{"formula": "bcc V", "xc": "r2SCAN", "density of electronic states g(E) within roughly 0.4 eV on either side of the Fermi level [states/eV per atom]": 1.578}
{"formula": "ordered CsSnI₀.₅Br₀.₅Cl₂", "sg": "P4/mmm, no. 123", "case": "superlattice period 1 + 1", "xc": "PBE", "m_h* (harmonic average over directions) [m_e]": 0.086}
{"formula": "Tl₂PbGeTe₂", "case": "atomically thin sheet, 180°-twisted bilayer, Te-on-Tl stacking", "xc": "optB88-vdW", "calculated band gap E_g [eV]": 0.00}
{"formula": "Bi₂SeTe₂", "case": "atomically thin sheet", "xc": "vdW-DF-cx", "calculated band gap E_g [eV]": 0.99}
{"formula": "Bi2Se2Te", "case": "sheet", "xc": "PBE+D3(BJ)", "a [Å]": 4.200, "average nearest-neighbor distance [Å]": 2.941, "vertical distance between the top and bottom atoms [Å]": 7.319}
{"formula": "ordered Cd₀.₂₅Zn₀.₇₅Se₀.₂₅S₀.₂₅Te₀.₅", "sg": "P3m1, no. 156", "case": "superlattice period 1 + 1", "xc": "r2SCAN", "remark": "doubtful: the gap is so narrow that the bands may be inverted", "m_h* (harmonic average over directions) [m_e]": 0.295}
{"formula": "ordered CsVI₁.₅Br₁.₅", "sg": "P6̄m2, no. 187", "case": "superlattice period 1 + 1", "xc": "r2SCAN", "formation energy from the elements [eV/atom]": -1.56}
{"formula": "W₂Ti₂CN", "sg": "Imm2, no. 44", "xc": "AM05", "calculated band gap E_g [eV]": 0.00}